First-principles data

When the Pt7GaO15F(12-32) surface (R3) is calculated with DFT-r2SCAN, the surface energy is 1.72 J/m².
We ran r2SCAN+rVV10 on the LiMg2Hg2AlS6(210) surface (P1) and found that its surface energy is 0.57 J/m².
When the (111) surface of SiO2 (Pm-3m) is calculated with DFT-r2SCAN, the surface energy is 0.67 J/m². As measured, SiO2 (amorphous, fused silica) has a mean surface energy of 0.3 J/m² (approximate, solid-vapour).
We ran DFT-r2SCAN on the CaGe(010) surface (Cmcm) and found that its surface energy is 0.53 J/m².
We ran DFT-r2SCAN on the Co2Ni(051) surface (Immm) and found that its surface energy is 2.46 J/m².
We ran DFT-r2SCAN on the (100) face of GGG (Gd3Ga5O12) (remark: may be polar) and found that its surface energy is 1.91 J/m².
We ran DFT (LDA) on the Zr4MoGe3(321) surface (I4/mcm) and found that its surface energy is 2.15 J/m².
When the (11-20) surface of Hf3CoIrCuInSb2 (P3m1) (no spin) is calculated with DFT-r2SCAN, the surface energy is 1.85 J/m².